DFT results

Pd3In (space group Pmmn)
functional: HSE06
θD from elastic constants: 248.8 K